First-principles data

Task: estimate the r2SCAN meta-GGA result for KVOBr3Cl [P1] (+1.5% biaxial strain in the (001) plane, other dimensions held) (remark: doubtful).
Answer: static dielectric constant ε_0 6.9

Task: estimate the GGA-PBEsol result for As2 Be1 Si1 [Pna21] (remark: doubtful).
Answer: static dielectric constant ε_0 11.7

Q: What does GGA-PBEsol give for BeCd4S5 [I-4]?
A: The static dielectric constant ε_0 is 9.7.

Q: What does GGA-PBEsol give for Ca1 Mg1 S2 [P4/mmm]?
A: The static dielectric constant ε_0 is 21.5.

Q: What does GGA-PBEsol give for cadmium orthogermanate [I-42m]?
A: The static dielectric constant ε_0 is 8.6.

Q: What does r2SCAN meta-GGA give for strontium carbonate [R3m] (+2% [1-100] uniaxial strain, lateral dimensions fixed)?
A: The static dielectric constant ε_0 is 8.4.
As measured, unstrained SrCO3 (phase not stated) has a static permittivity of 8.85 (291 K, at 0.2 MHz).

Task: estimate the SG4 result for wurtzite ZnS [P63mc] (+2.25% shear strain between [0001] and [1-100]).
Answer: static dielectric constant ε_0 8.8
As measured, unstrained ZnS (zincblende, F-43m) has a static permittivity of 8.5.

Task: estimate the r2SCAN meta-GGA result for As2 Ba1 Ca1 Sr1 [Cmc21].
Answer: static dielectric constant ε_0 16.4

Task: estimate the GGA-PBEsol result for Ag1 Br8 Cu1 Ga2 [C2].
Answer: static dielectric constant ε_0 5.7

Task: estimate the GGA-PBEsol result for CdMg3SeTe3 [Amm2] (remark: doubtful).
Answer: static dielectric constant ε_0 8.7

Q: What does GGA-PBEsol give for B3 In2 N5 [I-4m2] (remark: doubtful: two programs disagree under PBEsol)?
A: The static dielectric constant ε_0 is 18.8.

Task: estimate the GGA-PBEsol result for Al1 Bi1 Li1 O6 Sc1 [R3].
Answer: static dielectric constant ε_0 15.4

Task: estimate the r2SCAN meta-GGA result for H2 La2 S1 Te1 [P-3m1].
Answer: static dielectric constant ε_0 15.2

Task: estimate the r2SCAN meta-GGA result for Cl7 Rb1 Sc2 [Cmmm] (+1.5% isotropic strain within the (001) plane).
Answer: static dielectric constant ε_0 17.1

Q: What does r2SCAN meta-GGA give for CsMgBiBr6 [P312]?
A: The static dielectric constant ε_0 is 7.6.

Q: What does r2SCAN meta-GGA give for NaLi2Nb3O6 [Cm]?
A: The static dielectric constant ε_0 is 14.4.

Task: estimate the GGA-PBEsol result for Li4Zr2Se3S3 [Cm] (remark: doubtful).
Answer: static dielectric constant ε_0 28.1

Task: estimate the r2SCAN meta-GGA result for Ca1 Lu1 N1 O1 [Pmma].
Answer: static dielectric constant ε_0 15.4

Task: estimate the GGA-PBEsol result for Cs3Au2I [Immm].
Answer: static dielectric constant ε_0 6.7

Q: What does r2SCAN meta-GGA give for Ag2 Cd1 Ga2 S8 Zn3 [P1]?
A: The static dielectric constant ε_0 is 8.8.

Q: What does r2SCAN meta-GGA give for Li1 Lu3 Na2 S6 [C2/m]?
A: The static dielectric constant ε_0 is 17.1.

Task: estimate the GGA-PBEsol result for As1 La1 O6 Pt1 [P312] (with the lattice vectors of LaPtSbO6).
Answer: static dielectric constant ε_0 18.0

Q: What does r2SCAN meta-GGA give for Br1 I2 Li2 Na1 [I4/mmm] (2 GPa)?
A: The static dielectric constant ε_0 is 11.7.

Q: What does GGA-PBEsol give for Y5LiS8 [I-4]?
A: The static dielectric constant ε_0 is 27.8.